rhombohedral B₄Cr₃LaO₁₂ in #155 by r2SCAN+U => nearest-neighbour bond length d(B–O) 1.36 angstrom, nearest-neighbour bond length d(Cr–O) 1.94 angstrom, nearest-neighbour bond length d(La–O) 2.44 angstrom
sigma-AlTa₂ by r²SCAN => one-dimensional rms displacement of Ta atoms at 298 K 0.058 angstrom, one-dimensional rms displacement of Al atoms at 298 K 0.067 angstrom
orthorhombic BaLu₂Te₄ in #62 by r2SCAN+rVV10 => one-dimensional rms displacement of Ba atoms at 298 K 0.107 angstrom, one-dimensional rms displacement of Lu atoms at 298 K 0.099 angstrom, one-dimensional rms displacement of Te atoms at 298 K 0.099 angstrom
monoclinic Cu₂F₈Sn in #12 by r2SCAN and HSE06 => static dielectric constant 7
orthorhombic SSeSn₂ in #26 by r2SCAN and r2SCAN+rVV10 (remark: signs depend on the cell's orientation) => r33 Pockels coefficient -7.39 pm/V, r23 Pockels coefficient -2.34 pm/V, r13 Pockels coefficient -1.12 pm/V, r51 Pockels coefficient -0.95 pm/V, r42 Pockels coefficient -0.95 pm/V
tetragonal K₂CaZr(C₂O₄)₄·8H₂O in #82 by HSE06 => ε∞ 2.33, refractive index (RI) 1.53, Δn 0.001, sub-bandgap reflectance 0.044, clamped-ion polarisability 40.5 Å³ per formula unit
orthorhombic La₂O₆Te in #19, at 300 kelvin by r²SCAN => 50% thermal conductivity accumulation frequency 45 cm⁻¹, 90% thermal conductivity accumulation frequency 97 cm⁻¹
rhombohedral Li₇O₆Ta in #146 by r²SCAN => Fröhlich α for holes 4.4, Fröhlich coupling constant αe 6.1